Computed values

Si(001)-(2×1) slab with the remaining surface sites passivated by hydrogen, band of the bend of GeH bonded to Ge and two Si (2 modes per cell) at the reacting site after the step SbH3(g) → SbH2* + H* (at the two atoms of one dimer (bare Ge and bare Ge)), simulation cell of 2.4 nm² by GGA-PBEsol (remark: not checked against measurements; the product may have lower forms; rough, from few k-points) → infrared intensity (per cell, summed over both in-plane directions) 640 km/mol
β-Si3N4(0001) with NH2 and NH coverages of 6.0 and 6.0 nm⁻², band of the scissor of NH2 bonded to two Si (one mode per cell) at the reacting site after the step N-H* + MoF6 → N-MoF5* + HF, simulation cell of 1.5 nm² by r²SCAN+rVV10 (remark: not checked against measurements; the product may have lower forms) → infrared intensity (per cell, field normal to the surface) 21 km/mol
a-SiO2 with 4.1 surface OH sites per nm², band of the Si-O stretch of OH bonded to Si (mixed with the bend of OH bonded to Si; the higher in wavenumber of 2 such; one mode per cell) at the reacting site before the step O-SiHCl2* + H2O → O-SiHCl(OH)* + HCl (earlier: SiHCl3 binds at O-H and loses Cl as HCl), simulation cell of 1.5 nm² by GGA-PBEsol (remark: not checked against measurements; one small patch, and a learned potential made the glass; rough, from few k-points) → infrared intensity (per cell, summed over both in-plane directions) 32 km/mol
Si0.5Ge0.5(100)-(2×1), with one H on each dimer atom, band of the antisymmetric N-C stretch of CH3 bonded to N (mixed with the skeletal bend at Hf bonded to three N and Si; rock of CH3 bonded to N; 3 modes per cell) at the reacting site after the step Si-H* + Hf(NMe2)4 → Si-Hf(NMe2)3* + HNMe2, 1.2 nm² cell by rev-vdW-DF2 (remark: not checked against measurements; one random arrangement of the alloy; the product may have lower forms) → infrared intensity (per cell, field normal to the surface) 15 km/mol